Simulation summary

HfO2 [Pca21] by PET-OMat-S+D3(BJ) (machine-learned potential) → ΔE relative to P21/c 19.95 meV atom⁻¹